DFT results

Calculations on pyrope (Mg3Al2Si3O12) with DFT (PBE) (remark: the highest polar mode's) yield a νTO(Γ) of 930 1/cm. With DFT-LDA, we obtain for Al2W3O12 (Pbcn) (remark: the highest polar mode's) a νTO(Γ) of 1059 1/cm. Calculations on zinc-blende BAs with vdW-DF2 yield a νTO(Γ) of 644 1/cm. Measurements on it find a zone-centre TO phonon of 704 cm⁻¹ (zincblende, 11B-dominated mode in natural-isotope BAs, no LO-TO splitting observed, Raman spectroscopy). Calculations on cubic SrF2 with r2SCANh yield a νTO(Γ) of 223 1/cm. Measurements on SrF2 (Fm-3m) find a zone-centre TO phonon of 217 cm⁻¹ (fluorite, infrared-active F1u mode). Calculations on orthorhombic YFeO3 with PBEsol+U, on the crystal relaxed again in that, with a U of 3.5 eV on Fe (remark: the highest polar mode's) yield a νTO(Γ) of 538 1/cm. Calculations on B1 RbBr with DFT-LDA yield a νTO(Γ) of 99.3 1/cm. In experiments on RbBr (Fm-3m), the zone-centre TO phonon is 92.5 cm⁻¹ (NaCl type, infrared absorption). Calculations on chalcopyrite CuInS2 (I-42d) with r2SCAN meta-GGA (remark: the highest polar mode's) yield a νTO(Γ) of 318 1/cm. Calculations on hausmannite (Mn3O4) with HSE06 hybrid DFT (remark: the highest polar mode's) yield a νTO(Γ) of 610 1/cm. With PET-OMAD, harmonic, on a structure that the potential relaxed and DFT didn't, we obtain for LiF (Fm-3m) a νTO(Γ) of 286 1/cm. In the lab, it shows a zone-centre TO phonon of 308 cm⁻¹ (table mostly at 300 K). Calculations on rutile ZnF2 (#136) with PBE0 (remark: the highest polar mode's) yield a νTO(Γ) of 369 1/cm. Calculations on SbSeI (#62) with r2SCAN+D3 (remark: the highest polar mode's) yield a νTO(Γ) of 220 1/cm. Calculations on rock-salt RbF with PET-OMAD, harmonic, on a structure that the potential relaxed and DFT didn't yield a νTO(Γ) of 147 1/cm. Experiment gives it a zone-centre TO phonon of 156 cm⁻¹ (infrared reflectivity oscillator fit). Calculations on wurtzite ZnO (#186) with BLYP (remark: the highest polar mode's) yield a νTO(Γ) of 349 1/cm. Measurements on it find a zone-centre TO phonon of 407 cm⁻¹ (wurtzite, E1, bulk, Raman). Calculations on zinc-blende GaAs (#216) with r2SCANh yield a νTO(Γ) of 269 1/cm. Experimentally, GaAs (F-43m) has a zone-centre TO phonon of 268 cm⁻¹ ((100) substrate, Raman). Calculations on rock-salt MgO with PET-OMAD, harmonic, on a structure that the potential relaxed and DFT didn't yield a νTO(Γ) of 400 1/cm. In experiments on it, the zone-centre TO phonon is 400 cm⁻¹ (NaCl type, infrared reflectivity oscillator fit). With PET-MAD, harmonic, on a structure that the potential relaxed and DFT didn't, we obtain for zinc-blende InSb a νTO(Γ) of 175 1/cm. Experimentally, it has a zone-centre TO phonon of 179.2 cm⁻¹. Calculations on cubic perovskite KMgF3 with SCAN (remark: the highest polar mode's) yield a νTO(Γ) of 498 1/cm. Calculations on Ag2WO4 (Pnn2) with r2SCAN+rVV10 (remark: the highest polar mode's) yield a νTO(Γ) of 888 1/cm. With r2SCAN meta-GGA, we obtain for K3GdF6 (P21/c) (remark: the highest polar mode's) a νTO(Γ) of 378 1/cm. Calculations on zinc-blende GaN with rVV10 yield a νTO(Γ) of 510 1/cm. As measured, GaN (F-43m) has a zone-centre TO phonon of 555 cm⁻¹ (zincblende, 298 K, Raman). With r2SCANh, we obtain for rock-salt RbI (Fm-3m) a νTO(Γ) of 74.4 1/cm. As measured, it has a zone-centre TO phonon of 75.9 cm⁻¹ (NaCl structure, hyper-Raman). Calculations on Cs2HfF6 (P-3m1) with revPBE (remark: the highest polar mode's) yield a νTO(Γ) of 432 1/cm. With B3LYP, we obtain for huanzalaite (MgWO4) (remark: the highest polar mode's) a νTO(Γ) of 872 1/cm. Calculations on CdO (#225) with revTPSS yield a νTO(Γ) of 268 1/cm. In experiments on CdO (Fm-3m), the zone-centre TO phonon is 32.5 meV, or 262 cm⁻¹. Calculations on tetragonal KCuF3 (#140) with HSEsol (remark: the highest polar mode's) yield a νTO(Γ) of 507 1/cm. Calculations on gahnite (ZnAl2O4) with r2SCAN+D4 (remark: the highest polar mode's) yield a νTO(Γ) of 664 1/cm. With rev-vdW-DF2, we obtain for fluorite-type SrCl2 (Fm-3m) a νTO(Γ) of 142 1/cm. Experiment gives it a zone-centre TO phonon of 147 cm⁻¹ (fluorite). Calculations on YVO4 (#141) with PBE0 (remark: the highest polar mode's) yield a νTO(Γ) of 829 1/cm. Calculations on KPb2Cl5 (P21/c) with r2SCAN+D3 (remark: it relaxed far from the starting structure; the highest polar mode's) yield a νTO(Γ) of 219 1/cm. With r2SCAN0, we obtain for zinc-blende AlAs (F-43m) a νTO(Γ) of 367 1/cm. In the lab, AlAs (F-43m) shows a zone-centre TO phonon of 360 cm⁻¹ (298 K). With HSE06+D3, we obtain for CuAs2O4 (P42/mbc) (remark: the highest polar mode's) a νTO(Γ) of 785 1/cm. With HSE06+D3, we obtain for perovskite YTiO3 (Pnma) (remark: the highest polar mode's) a νTO(Γ) of 575 1/cm.